Simulation summary

With r2SCAN meta-GGA, we obtain for Bi2F11Sr (space group Ibam, no. 72) an E_form of -2.5 eV atom⁻¹.